Calculated properties

DFT (PBEsol) predicts that Li4CuNI2 (Immm) has an atomic volume of 19 Å³ per atom.